r²SCAN+rVV10//rev-vdW-DF2 gives the O-transfer step from adsorbed CCO to the Rh(211) surface, CCO* → C2* + O* (remark: the same calculation in rev-vdW-DF2 missed its lab check; the slab's lower magnetic state isn't used) a barrier height from the adsorbed reactant to the transition state of 1.85 eV.
optB88-vdW//rev-vdW-DF2 gives the reaction cyclo[CH(SiH)CHCHCHCH]* → cyclo[CH(Si)CHCHCHCH]* + H* on Si-terminated hexagonal MoSi2(10-11) (remark: the same calculation in rev-vdW-DF2 missed its lab check) a barrier height from the adsorbed reactant to the transition state of 0.18 eV.
rev-vdW-DF2 predicts that the reaction Al(EtCp)* → Al* + (EtCp)* on Al/Co-terminated CoAl(110) (remark: this method missed its lab check; DFT didn't follow the whole path) has a barrier height from the adsorbed reactant to the transition state of 0.97 eV and a transition-state energy referenced to the vapor-phase reactant of -2.24 eV.
r²SCAN+rVV10//rev-vdW-DF2 predicts that the reaction Ru(C2H5)Cp(CO)2* → Ru(C2H5)(CO)2* + (Cp)* on Ru(10-15) (remark: the same calculation in rev-vdW-DF2 missed its lab check; an earlier saddle may be higher; only an estimate, as no saddle converged) has a barrier height from the adsorbed reactant to the transition state of 0.71 eV and a transition-state energy referenced to the vapor-phase reactant of -3.31 eV.
rev-vdW-DF2 gives splitting of CH3CCHC* into CH3C* + CHC* on the mixed nickel/silicon-terminated NiSi(111) surface (remark: this method missed its lab check) a barrier height from the adsorbed reactant to the transition state of 2.01 eV.
RPBE//rev-vdW-DF2 predicts that *Ti(NH2)Cl4 → *Ti(NH2)Cl3 + *Cl on the N/Ti-terminated TiN(100) facet has a barrier height from the adsorbed reactant to the transition state of 0.69 eV.
rev-vdW-DF2 gives OC(O)C(O)CC(O)O* dissociation into CC(O)C(O)O* and CO2* on Cu(111) (remark: this method missed its lab check) a barrier height from the adsorbed reactant to the transition state of 0.71 eV.
RPBE//rev-vdW-DF2 predicts that splitting of chemisorbed CHCCHCO into adsorbed CCCHCO and a hydrogen adatom on Si-terminated CoSi2(111) has a barrier height from the adsorbed reactant to the transition state of 1.41 eV and a transition-state energy referenced to the vapor-phase reactant of -0.47 eV.
RPBE//rev-vdW-DF2 predicts that splitting of chemisorbed CH3OH into adsorbed CH2OH and a hydrogen adatom on Al-terminated RuAl(100) has a barrier height from the adsorbed reactant to the transition state of 1.59 eV and a transition-state energy referenced to the vapor-phase reactant of 1.29 eV.
rev-vdW-DF2 predicts that bond scission in Ta(NH3)F2* to give TaF2* and NH3* on the N-terminated ε-TaN(10-11) slab (remark: this method missed its lab check; the barrier may be too low, as DFT didn't follow the whole path) has a barrier height from the adsorbed reactant to the transition state of 0.40 eV.
optB88-vdW//rev-vdW-DF2 gives the H-transfer step from adsorbed CHCHCCHC to the Ni(111) surface, CHCHCCHC* → CCHCCHC* + H* (remark: the same calculation in rev-vdW-DF2 missed its lab check) a barrier height from the adsorbed reactant to the transition state of 0.81 eV.
RPBE//rev-vdW-DF2 gives the reaction SiHBr* → SiBr* + H* on Si-terminated tetragonal WSi2(112) (remark: the surface itself rearranges; the barrier may be too low, as DFT didn't follow the whole path) a barrier height from the adsorbed reactant to the transition state of 0.60 eV.